Simulation summary

ordered Sc0.75Al0.25N [C2/m, no. 12], (010) slab, slab thickness = 4.6 Å by LDA (remark: doubtful: it includes the strain energy of another functional's geometry) -> surface energy per unit area 3.28 J/m2
Al2GaBP4 [Pm, no. 6] by PBE -> mean nearest-neighbour (NN) distance of gallium for a coordination number of 4 2.357 Å